LuW7S16 in R3m, #160 was studied in HSE06+D3, where its volume equals 17 Å³/atom.